the gas-phase silylation Si(CH3)3(N(CH3)2) + SiH4 → CH3Si(CH3)2SiH3 + HN(CH3)2 was studied in PBE0-D3(BJ)//ωB97X-D3(BJ) (remark: not checked against measurements), where its activation enthalpy at 298 K (from separated reactants, singlet path) equals 168.2 kJ/mol.
the gas-phase reaction Sn(NEtMe)2 → Sn(NHMe)(NEtMe) + C2H4 was studied in ωB97M(2)//PBE0-D3(BJ) (remark: not checked against measurements), where its activation enthalpy at 298 K (one step) equals 267.3 kJ/mol.
the gas-phase reaction CoCp(CO) + Si(OH)2(OSiH3)2 → CoH(OSi(OH)(OSiH3)2)Cp(CO) (second reactant: a molecular model of a geminal silanol; surface modeled: silica) was studied in PBE0-D3(BJ)//ωB97X-D3(BJ) (remark: not checked against measurements), where its activation enthalpy at 298 K (from separated reactants, triplet path) equals 113.7 kJ/mol.
Within CCSD(T)//PBE0-D3(BJ), the gas-phase reaction Mg(OMe)2 + H2O → Mg(OH)(OMe) + MeOH (remark: not checked against measurements; the saddle lies below the separated products; the reactants first form a complex; the barrier from the reactants' complex may be much higher) is found to have an activation enthalpy at 298 K (one step, from separated reactants) of -79.6 kJ/mol.
Within r²SCAN-D4//ωB97X-D3(BJ), the gas-phase oxidative addition CoCp(CO) + CH3OH → CoH(CH3O)Cp(CO) (remark: the same calculation in ωB97M-V missed its lab check on activation energies) is found to have an activation enthalpy at 298 K (from separated reactants, triplet path) of 96.2 kJ/mol.
the gas-phase oxygen atom transfer reaction MoCl4 + N2O → MoOCl4 + N2 was studied in r²SCAN-D4//ωB97X-D3(BJ) (remark: the same calculation in ωB97M-V missed its lab check on activation energies), where its activation enthalpy at 298 K (from separated reactants, triplet path) equals 104.3 kJ/mol.
the gas-phase reaction SiMe4 + H2O → SiMe3(OH) + CH4 was studied in ωB97M(2)//PBE0-D3(BJ) (remark: not checked against measurements; the barrier from the reactants' complex may be much higher), where its activation enthalpy at 298 K (one step, from separated reactants) equals 204.0 kJ/mol.
the gas-phase silylation Cu(Me-amd) + SiH4 → Cu(SiH3) + HMe-amd (HMe-amd: N,N'-dimethylacetamidine, Me-amd: N,N'-dimethylacetamidinate) was studied in PBE0-D3(BJ)//ωB97X-D3(BJ) (remark: not checked against measurements; the saddle lies below the separated products), where its activation enthalpy at 298 K (from separated reactants, singlet path) equals -37.4 kJ/mol.